Calculated properties

According to DFT-r2SCAN, Mg16O15(O2) (space group Pmmm) (no spin) has an atomic volume of 9 A^3/atom.
According to DFT-HSE06, Ga2SeS (space group P-3m1) has a computed smallest valence-to-conduction band separation at the same k-point of 2.06 eV.
At the DFT-r2SCAN level, monoclinic Cu2HfK2Se4 (space group C2/m, #12) shows an atomic volume of 23 A^3/atom.
According to DFT-r2SCAN, the (111) face of cubic NbV (space group Pm-3m, #221) has a workfunction of 3.8 eV.
According to DFT-r2SCAN, tetragonal HfSiV (space group P4/nmm, #129) has a computed energy gap of 0.0 eV.
At the DFT-r2SCAN level, neutral v_Al in rhombohedral Al3NO3 (space group R-3m, #166) (Al-rich growth conditions) shows an energy of formation of 9.1 eV.
At the DFT-r2SCAN level, the (111) surface of TbFe4Al8 (space group I4/mmm) shows a γ_surf of 1.8 J/m2.
At the DFT-r2SCAN level, the (110) face of tetragonal GaN4Ti8 (space group I4/m, #87) shows a γ_surf of 2.1 J/m2.
At the DFT-r2SCAN level, rhombohedral ordered ScSe0.5S0.5 (space group R3m, #160) shows a ΔHf of -2.0 eV/atom.
At the evGW0 from r2SCAN level, Sr3Ga2O6 (space group I4/mmm) shows a smallest direct gap from eigenvalue self-consistent GW0 of 4.40 eV.
At the DFT-r2SCAN level, rhombohedral C3Hf2STa2 (space group R3m, #160) (treated as non-magnetic) shows a mass density of 12.54 g cm⁻³, a cohesive energy of 7.76 eV/atom and a DOS at the Fermi level of 0.258 per eV per atom.
According to the study of a defect in HSE06 (with r2SCAN+rVV10's lattice and size correction), W_Bi in smirnite (Bi2O5Te) has a HSE06 trap depth of the deepest defect level, relative to the nearest band edge of 1.26 eV.